DFT results

LaRuCoB₂ (space group #119) by mBEEF => electronic DOS in a window of about ±0.2 eV centered on the Fermi energy 0.260 states/eV per atom